Crystal & Space group & Functional & Magnitude of the Mn quadrupole coupling constant [MHz] & Highest Mn NQR frequency [MHz] & V_zz(Cu) [×10²¹ V/m²] & EFG asymmetry parameter η at the Cu site & Magnitude of the Cu quadrupole coupling constant [MHz] & Highest Cu NQR frequency [MHz] \\
\hline
Ti3MnCu2Al3 & P-62m & DFT (r2SCAN) & 21.3 & 6.40 & -0.13 & 0.00 & 0.669 & 0.335 \\